Relaxed structures from a DFT study of Mn on In's site at the In core of the perfect 60° dislocation in InP (F-43m)

They can include metastable forms and reference structures, such as a clean host or a free molecule. Learned potentials proposed many of the starting structures, and made any amorphous part.

The defect in the dipole's cell (In287MnP288, net moment 4 μB), relaxed in r2SCAN:
576
Lattice="19.6787 -20.5315 -0.9592 23.5939 20.5315 0.4259 0 0 16.707" pbc="T T T"
P 25.789 -0.426 -0.325
P 23.951 -3.822 -0.058
In 19.052 -2.974 -0.065
In 26.365 -2.957 -0.051
P 16.711 -3.882 0.04
P 21.72 -7.245 0.124
P 29.092 -7.184 0.141
In 24.126 -6.39 0.092
P 31.577 -3.56 0.1
P 21.513 -17.533 0.207
In 23.972 -16.657 0.201
P 24.136 -14.089 0.222
In 26.583 -13.255 0.228
P 26.643 -10.667 0.192
In 21.78 -9.808 0.199
In 29.078 -9.8 0.218
In 16.903 -6.421 0.205
In 31.518 -6.218 0.196
P 11.417 -0.636 0.234
In 16.802 -16.679 0.267
P 16.946 -14.125 0.333
In 19.343 -13.237 0.259
P 19.38 -10.68 0.258
In 14.61 -9.855 0.392
P 14.546 -7.325 0.406
In 34.203 -2.889 0.41
P 12.23 -10.727 0.528
In 12.06 -3.09 0.45
In 9.823 -6.626 0.637
P 42.137 -0.465 0.58
In 37.461 0.436 0.609
P 34.989 -0.41 0.684
P 7.409 -7.345 0.76
P 9.802 -4.137 0.798
P 37.994 2.957 0.765
In 5.357 -2.935 0.929
In 33.375 4.043 0.871
In 35.827 7.288 0.874
P 30.988 3.129 0.965
P 33.405 6.548 0.978
P 6.04 -0.449 1.137
In 1.317 0.466 1.102
In 28.668 7.317 1.126
In 31.01 10.669 1.095
In 8.574 0.383 1.159
P 9.214 2.898 1.192
P 28.618 9.848 1.196
In 11.797 3.606 1.279
P 11.774 6.255 1.257
P 26.302 6.434 1.319
In 14.188 7.209 1.325
P 14.208 9.827 1.261
P 21.485 9.813 1.346
In 16.645 10.672 1.329
In 23.883 10.695 1.309
P 16.725 13.256 1.329
P 23.95 13.251 1.346
In 26.345 14.149 1.295
P 16.863 2.955 1.449
In 26.447 3.894 1.395
P 19.116 6.389 1.389
In 21.519 7.252 1.378
In 19.172 14.093 1.368
P 19.4 16.656 1.433
P 26.544 16.698 1.392
In 21.859 17.547 1.436
P 14.924 -0.556 1.469
P 24.113 2.962 1.487
In 19.271 3.825 1.482
In 17.265 0.404 1.638
P 22.165 -0.46 1.731
P 29.316 -0.421 1.744
In 24.528 0.43 1.729
P 20.285 -3.847 2.043
In 22.667 -2.986 2.006
In 31.415 0.866 2.038
P 27.683 -3.798 2.075
In 15.5 -3.006 2.11
In 30.125 -2.893 2.131
P 25.375 -7.24 2.193
In 20.487 -6.399 2.206
In 27.797 -6.377 2.212
P 17.93 -17.57 2.345
In 20.351 -16.659 2.301
P 20.52 -14.1 2.342
In 22.938 -13.231 2.31
P 22.99 -10.664 2.288
P 30.277 -10.722 2.32
In 18.184 -9.823 2.349
In 25.412 -9.815 2.273
P 18.108 -7.275 2.293
P 32.73 -7.16 2.308
In 15.792 -13.236 2.427
P 15.801 -10.698 2.468
In 13.359 -6.483 2.508
In 35.202 -6.388 2.455
P 13.22 -3.962 2.518
P 35.391 -3.809 2.505
In 11.042 -9.917 2.634
In 37.909 -2.992 2.566
P 11.013 -7.409 2.708
P 38.559 -0.484 2.69
In 41.012 0.432 2.673
In 34.044 0.681 2.816
In 36.908 3.923 2.847
In 6.285 -6.45 2.867
In 8.774 -3.182 2.915
P 36.995 6.447 2.949
P 6.372 -3.914 2.996
P 34.501 3.176 2.96
In 29.906 4.022 3.133
In 32.246 7.361 3.093
P 2.445 -0.429 3.187
In 4.916 0.463 3.22
P 5.477 2.994 3.247
P 29.86 6.533 3.223
P 32.213 9.874 3.169
P 9.522 -0.738 3.278
In 7.989 3.796 3.276
P 8.104 6.383 3.281
In 10.569 7.187 3.333
In 13.004 10.746 3.334
In 27.449 10.711 3.298
In 13.558 0.257 3.432
P 13.142 2.84 3.391
P 15.452 6.369 3.43
In 25.109 7.287 3.408
P 17.862 9.81 3.423
P 25.065 9.835 3.393
In 20.282 10.666 3.436
P 27.482 13.251 3.367
In 22.779 14.114 3.442
P 27.636 3.006 3.485
In 15.558 3.782 3.506
P 22.733 6.398 3.472
In 17.875 7.233 3.469
P 20.363 13.232 3.454
P 23.008 16.67 3.517
In 25.43 17.588 3.491
P 20.523 2.968 3.591
In 22.902 3.845 3.566
P 18.545 -0.457 3.769
In 20.917 0.425 3.786
In 28.069 0.495 3.789
P 25.754 -0.476 3.851
P 23.933 -3.849 4.12
In 19.053 -2.974 4.112
In 26.344 -2.993 4.128
P 16.712 -3.88 4.216
P 21.71 -7.257 4.3
P 29.09 -7.188 4.317
In 24.116 -6.41 4.27
P 31.576 -3.568 4.279
P 21.512 -17.534 4.383
In 16.786 -16.68 4.433
In 23.971 -16.658 4.377
P 24.135 -14.09 4.398
In 26.582 -13.257 4.405
In 19.337 -13.242 4.434
P 19.374 -10.686 4.433
P 26.641 -10.669 4.368
In 21.774 -9.817 4.375
In 29.077 -9.803 4.395
In 16.907 -6.419 4.382
In 31.518 -6.226 4.374
P 11.417 -0.633 4.41
P 16.939 -14.127 4.505
In 14.62 -9.848 4.57
P 14.551 -7.319 4.582
In 12.061 -3.086 4.628
In 34.203 -2.891 4.585
P 12.241 -10.714 4.706
In 9.826 -6.621 4.815
P 42.136 -0.465 4.756
In 37.468 0.437 4.786
P 7.411 -7.338 4.938
P 34.996 -0.411 4.865
P 37.972 2.962 4.923
P 9.803 -4.133 4.975
In 5.357 -2.936 5.103
In 33.434 4.064 5.101
In 35.851 7.302 5.058
P 31.079 3.176 5.231
P 33.434 6.569 5.167
P 6.039 -0.449 5.313
In 8.573 0.384 5.335
In 1.316 0.465 5.278
In 28.664 7.337 5.333
In 31.016 10.678 5.274
P 9.215 2.898 5.369
P 11.774 6.255 5.434
P 14.208 9.826 5.438
P 28.621 9.863 5.375
In 11.799 3.607 5.457
P 26.31 6.423 5.489
In 14.189 7.209 5.502
P 21.486 9.813 5.524
In 16.645 10.671 5.506
In 23.883 10.695 5.488
P 16.725 13.256 5.506
P 23.95 13.251 5.523
In 19.172 14.093 5.545
In 26.347 14.147 5.468
P 14.924 -0.555 5.646
P 16.863 2.955 5.628
In 26.447 3.88 5.566
P 19.116 6.389 5.568
In 21.519 7.251 5.558
P 19.401 16.656 5.61
P 26.545 16.697 5.566
In 21.859 17.547 5.613
P 24.108 2.959 5.668
In 19.27 3.824 5.663
In 17.265 0.404 5.815
P 22.161 -0.465 5.909
P 29.316 -0.423 5.912
In 24.524 0.426 5.904
P 20.282 -3.85 6.221
In 22.663 -2.991 6.183
In 31.42 0.856 6.196
P 27.679 -3.806 6.252
In 15.501 -3.004 6.286
In 30.119 -2.896 6.305
P 25.373 -7.245 6.37
In 20.487 -6.401 6.383
In 27.795 -6.383 6.389
P 17.922 -17.567 6.513
In 20.345 -16.66 6.474
P 20.517 -14.101 6.517
In 22.935 -13.233 6.486
P 22.988 -10.667 6.465
P 30.276 -10.724 6.497
In 18.187 -9.822 6.527
In 25.41 -9.82 6.45
P 18.109 -7.276 6.471
P 32.729 -7.162 6.486
In 15.802 -13.235 6.607
P 15.805 -10.697 6.646
In 35.202 -6.389 6.631
In 13.362 -6.479 6.685
P 13.222 -3.959 6.695
P 35.391 -3.809 6.68
In 37.909 -2.992 6.742
In 11.049 -9.911 6.812
In 41.014 0.433 6.85
P 11.016 -7.404 6.885
P 38.562 -0.484 6.868
In 6.286 -6.444 7.044
In 34.045 0.681 6.998
In 36.942 3.922 7.038
In 8.775 -3.179 7.092
P 37.009 6.447 7.131
P 6.373 -3.91 7.173
P 34.549 3.164 7.166
In 29.919 4.044 7.349
In 32.258 7.373 7.275
P 32.219 9.885 7.349
P 2.444 -0.43 7.364
In 4.915 0.461 7.397
P 5.476 2.993 7.423
P 29.868 6.552 7.415
P 9.523 -0.735 7.454
In 7.988 3.796 7.452
P 8.103 6.382 7.458
In 10.568 7.186 7.51
In 13.004 10.744 7.511
In 27.448 10.722 7.476
P 27.482 13.26 7.544
In 13.56 0.258 7.61
P 13.144 2.842 7.569
P 15.453 6.37 7.609
P 22.738 6.395 7.648
In 17.876 7.233 7.647
In 25.116 7.281 7.582
P 17.862 9.81 7.601
P 25.068 9.831 7.568
In 20.282 10.666 7.614
P 20.363 13.232 7.631
In 22.78 14.115 7.619
P 27.65 3.011 7.657
In 15.562 3.782 7.687
In 22.905 3.841 7.749
P 23.008 16.671 7.694
In 25.432 17.586 7.667
P 20.525 2.967 7.773
P 18.545 -0.456 7.947
P 25.761 -0.472 8.024
In 20.918 0.423 7.964
In 28.078 0.498 7.964
P 23.934 -3.848 8.297
In 19.053 -2.974 8.289
In 26.345 -2.991 8.305
In 24.117 -6.409 8.447
P 16.712 -3.88 8.393
P 26.641 -10.67 8.546
P 21.711 -7.256 8.478
P 29.09 -7.19 8.495
P 31.575 -3.568 8.453
P 21.509 -17.533 8.557
In 16.804 -16.679 8.616
In 23.969 -16.659 8.552
P 24.134 -14.091 8.574
In 26.581 -13.258 8.582
In 19.342 -13.241 8.612
P 19.377 -10.684 8.612
In 21.776 -9.816 8.553
In 29.077 -9.804 8.573
In 16.908 -6.418 8.56
In 31.517 -6.225 8.551
P 11.418 -0.631 8.587
P 16.946 -14.126 8.685
In 14.623 -9.847 8.747
P 14.552 -7.318 8.76
In 12.062 -3.083 8.806
In 34.203 -2.893 8.762
P 12.245 -10.713 8.884
P 42.135 -0.463 8.934
In 9.827 -6.617 8.992
P 35 -0.416 9.042
In 37.471 0.436 8.965
P 7.412 -7.332 9.115
P 37.998 2.957 9.111
P 9.804 -4.13 9.152
In 35.857 7.304 9.236
In 5.357 -2.935 9.281
In 33.449 4.065 9.281
P 33.442 6.571 9.346
P 31.091 3.191 9.437
P 6.038 -0.448 9.491
In 8.572 0.384 9.512
In 1.316 0.465 9.455
P 9.213 2.898 9.546
In 28.664 7.355 9.519
In 31.018 10.684 9.454
In 11.797 3.607 9.633
P 11.773 6.255 9.612
P 14.207 9.827 9.616
P 28.62 9.878 9.554
In 26.347 14.147 9.648
In 26.469 3.882 9.75
P 19.12 6.389 9.746
P 26.316 6.424 9.665
In 14.188 7.21 9.679
In 21.524 7.25 9.734
P 21.488 9.812 9.7
In 16.644 10.673 9.683
In 23.885 10.694 9.663
P 16.725 13.257 9.683
P 23.951 13.25 9.699
In 19.172 14.095 9.721
P 26.545 16.697 9.745
P 14.925 -0.553 9.824
P 16.872 2.958 9.809
P 24.127 2.962 9.849
In 19.284 3.825 9.849
P 19.4 16.658 9.787
In 21.859 17.548 9.79
In 17.267 0.406 9.993
P 22.169 -0.461 10.086
P 29.32 -0.416 10.091
In 24.534 0.427 10.081
P 20.284 -3.848 10.398
P 27.681 -3.802 10.429
In 22.666 -2.988 10.36
In 31.423 0.863 10.375
P 25.374 -7.242 10.547
In 15.502 -3.003 10.464
In 30.121 -2.89 10.48
P 22.99 -10.665 10.643
In 25.412 -9.817 10.627
P 18.11 -7.274 10.648
In 20.488 -6.399 10.561
In 27.797 -6.379 10.566
P 17.932 -17.569 10.696
In 20.352 -16.66 10.654
P 20.52 -14.101 10.696
In 22.938 -13.232 10.664
P 30.276 -10.722 10.675
In 18.188 -9.821 10.705
P 32.728 -7.158 10.665
In 15.803 -13.234 10.786
P 15.806 -10.696 10.825
In 35.202 -6.388 10.809
In 13.363 -6.478 10.861
P 13.223 -3.958 10.873
P 35.391 -3.81 10.858
In 37.908 -2.991 10.92
In 11.05 -9.908 10.988
P 38.559 -0.484 11.05
In 41.012 0.433 11.029
P 11.018 -7.401 11.062
In 6.285 -6.445 11.223
In 34.045 0.673 11.174
In 36.953 3.921 11.217
In 8.774 -3.181 11.27
P 34.563 3.154 11.34
P 37.01 6.447 11.311
P 6.372 -3.91 11.351
P 2.444 -0.428 11.541
In 32.26 7.377 11.451
P 32.221 9.888 11.526
P 9.521 -0.737 11.631
In 4.915 0.462 11.574
P 5.475 2.994 11.6
In 7.987 3.796 11.629
In 29.952 4.061 11.565
P 8.102 6.383 11.635
P 29.868 6.569 11.595
P 13.141 2.84 11.745
In 10.568 7.187 11.687
P 25.068 9.833 11.744
In 13.003 10.747 11.689
In 27.448 10.72 11.66
P 27.482 13.258 11.724
In 13.557 0.256 11.787
P 27.679 3.022 11.846
P 15.452 6.37 11.784
P 22.744 6.396 11.826
In 17.875 7.234 11.822
In 25.12 7.285 11.756
P 17.862 9.811 11.776
In 20.282 10.667 11.788
P 20.363 13.233 11.807
In 22.78 14.115 11.795
In 25.431 17.588 11.844
In 15.558 3.782 11.86
In 22.945 3.844 11.941
P 23.008 16.671 11.87
P 20.555 2.974 11.958
P 18.551 -0.452 12.124
In 20.925 0.428 12.14
P 25.772 -0.463 12.202
In 28.091 0.509 12.152
P 23.939 -3.841 12.473
In 19.055 -2.971 12.466
In 26.35 -2.981 12.481
In 24.12 -6.403 12.624
P 16.714 -3.878 12.571
P 31.575 -3.559 12.631
P 21.512 -17.533 12.737
In 23.971 -16.657 12.731
P 26.642 -10.667 12.724
In 21.778 -9.813 12.73
P 21.714 -7.252 12.655
P 29.09 -7.184 12.673
In 16.908 -6.416 12.737
In 31.516 -6.217 12.729
In 16.806 -16.68 12.795
P 24.136 -14.089 12.752
In 26.583 -13.255 12.759
In 19.343 -13.239 12.79
P 19.378 -10.683 12.79
In 29.077 -9.799 12.75
P 11.416 -0.633 12.765
P 16.947 -14.125 12.864
In 14.622 -9.847 12.925
P 14.552 -7.318 12.937
In 34.201 -2.89 12.938
In 12.061 -3.086 12.983
P 12.242 -10.712 13.061
P 42.136 -0.464 13.111
In 37.462 0.435 13.146
In 9.827 -6.62 13.169
P 34.99 -0.415 13.226
P 7.412 -7.334 13.294
P 9.803 -4.133 13.33
P 38.001 2.955 13.293
In 33.469 4.061 13.447
In 35.854 7.306 13.413
In 5.356 -2.934 13.458
P 33.438 6.568 13.523
In 1.317 0.466 13.633
In 31.016 10.682 13.631
P 6.039 -0.448 13.668
In 8.573 0.383 13.689
P 9.213 2.898 13.722
P 31.066 3.344 13.726
In 28.679 7.348 13.719
P 28.622 9.873 13.737
In 11.796 3.607 13.809
P 11.773 6.255 13.788
P 26.319 6.442 13.843
P 14.207 9.827 13.791
In 23.884 10.694 13.84
In 26.346 14.149 13.825
P 19.117 6.389 13.919
In 14.188 7.21 13.855
In 21.521 7.252 13.907
P 21.486 9.814 13.876
In 16.644 10.673 13.859
P 16.725 13.257 13.86
P 23.95 13.251 13.875
In 19.172 14.094 13.898
P 26.544 16.699 13.922
P 14.922 -0.559 14
P 16.864 2.954 13.98
P 24.196 2.983 14.048
In 19.272 3.824 14.013
In 26.559 3.912 13.966
P 19.4 16.657 13.964
In 21.859 17.547 13.967
In 17.264 0.402 14.168
P 22.179 -0.448 14.263
P 29.342 -0.37 14.283
In 24.545 0.441 14.257
In 22.672 -2.977 14.535
P 20.29 -3.841 14.575
P 27.694 -3.78 14.605
In 15.497 -3.01 14.641
In 31.387 1.008 14.607
P 25.381 -7.232 14.724
In 20.491 -6.394 14.737
In 27.803 -6.363 14.744
In 30.133 -2.853 14.658
In 20.352 -16.658 14.832
In 22.94 -13.228 14.841
P 22.993 -10.661 14.82
In 25.415 -9.809 14.805
P 18.113 -7.272 14.825
P 32.73 -7.159 14.839
P 17.931 -17.568 14.877
P 20.522 -14.099 14.873
P 30.277 -10.722 14.851
In 18.189 -9.819 14.882
In 15.803 -13.232 14.962
P 15.806 -10.695 15.001
In 13.351 -6.493 15.039
In 35.202 -6.387 14.986
P 13.218 -3.97 15.048
P 35.389 -3.809 15.035
In 37.907 -2.993 15.097
In 11.024 -9.939 15.164
P 11.004 -7.426 15.239
P 38.561 -0.485 15.224
In 41.013 0.433 15.206
In 34.013 0.677 15.346
In 6.284 -6.445 15.4
In 8.773 -3.181 15.446
In 36.954 3.926 15.394
P 6.371 -3.911 15.528
P 34.567 3.153 15.516
P 37.008 6.45 15.486
In 32.184 7.31 15.613
P 2.445 -0.429 15.718
Mn 29.964 4.015 15.735
P 32.192 9.836 15.698
P 9.521 -0.738 15.808
In 4.916 0.462 15.751
P 5.477 2.994 15.777
In 7.989 3.796 15.806
P 8.103 6.383 15.812
P 29.814 6.38 15.758
In 27.447 10.723 15.837
P 13.141 2.84 15.92
In 10.569 7.187 15.863
In 25.113 7.285 15.936
P 25.066 9.834 15.922
In 13.004 10.747 15.865
P 27.48 13.26 15.901
In 13.557 0.256 15.963
In 15.557 3.781 16.035
P 15.452 6.369 15.96
P 22.735 6.398 15.999
In 17.875 7.234 15.997
P 17.861 9.81 15.953
In 20.282 10.667 15.965
P 20.363 13.232 15.983
In 22.78 14.114 15.972
P 23.008 16.671 16.047
In 25.431 17.588 16.022
P 20.53 2.969 16.119
P 27.82 3.116 16.089
In 22.911 3.845 16.09
P 18.547 -0.456 16.299
In 20.92 0.426 16.315
In 28.11 0.56 16.334
